ωB97M-V//ωB97X-D3(BJ) run on fragmentation of an isolated Ir(CO)2 molecule into Ir(CO)⁻ and CO upon electron attachment (remark: not checked against measurements; unsure, as CCSD(T) disagrees; includes a large, rough spin-orbit shift) finished: thermochemical reaction threshold ΔE(0 K) = 1.07 eV
r²SCAN run on non-crystalline In–Ga–Zn oxide with [In]:[Ga]:[Zn] = 1:3:2, Ga atom (bonded to 4 O; 3.64 Å from the defect) at an O vacancy holding one H (charge +1; as H on metal; the missing O was bonded to 3 Ga; nearest metals Ga at 1.7 Å, Ga at 2.0 Å, Ga at 2.2 Å, Ga at 3.5 Å and Ga at 3.5 Å) (remark: not checked against measurements; a learned potential made the glass; without the cell's charged background, about 0.2 eV higher per unit of positive charge; with the core hole its sign may differ) finished: Ga 1s XPS binding energy shift (initial-state approximation) referenced to the mean of all Ga sites in the defect-free film = -0.30 eV, initial-state Ga 1s core-level binding energy shift relative to the same atom in the defect-free structure = 0.08 eV
CCSD(T)//ωB97X-D3(BJ) run on gas-phase dissociative electron attachment e⁻ + Al(iBu)Cl2 → AlCl2 + iBu⁻ (remark: not checked against measurements) finished: thermochemical reaction threshold ΔE(0 K) = 3.34 eV
r2SCAN-D4//ωB97X-D3(BJ) run on reactant complex of the gas-phase abstraction Ni(tmeda)Cl2 + H → Ni(CH3N(CH3)CH2CHN(CH3)CH3)Cl2 + H2, doublet; tmeda: tetramethylethylenediamine (remark: not checked against measurements) finished: enthalpy minus the summed enthalpies of the isolated reactants, all at 298 K = -138.4 kJ mol⁻¹
r2SCAN+rVV10 run on Pca2₁ Hf0.5Zr0.5O2, no applied stress, one SQS realization with cell contents Hf16Zr16O64 finished: average volume per cation = 33.49 Å3, mean polar shift of the anions from ideal fluorite positions = 0.288 Å
rev-vdW-DF2 run on cyclo[CH(SiH2)CHCHCHCH] adsorbed on Si/Ti-terminated C54-TiSi2(131) (axes a < b < c) (remark: an adsorbate has partly split; some starts fell apart, so it may be short-lived) finished: shortest Si-Si bond length at the adsorbate/surface interface = 2.49 Å, nearest surface Ti distance from adsorbate Si = 2.70 Å, nearest surface Ti distance from adsorbate H = 1.90 Å, nearest surface Ti distance from adsorbate C = 2.31 Å, nearest surface Si distance from adsorbate C = 1.94 Å, largest Si-H bond length inside the adsorbate = 1.69 Å
HSE06 on r2SCAN geometries run on a-InGaZnO4 (cooling rate 270 K/ps), In atom (bonded to 5 O and 1 H; to 6 O without the defect; 2.30 Å from the defect) at an O vacancy holding one H (charge +1; as H on metal; the missing O was bonded to 2 In, 1 Ga and 1 Zn; nearest metals Ga at 1.8 Å, In at 2.2 Å, In at 2.3 Å, Zn at 2.4 Å and In at 3.6 Å) (remark: such values missed their lab check, which had only other elements; a learned potential made the glass) finished: ¹¹⁵In quadrupolar coupling constant C_Q = 226 MHz
r2SCAN on r2SCAN+rVV10 geometries run on bare RuAl(110), intact adsorbed HNEtMe, coverage 1.00 per nm² finished: work function Φ of the adsorbate/substrate system = 3.60 eV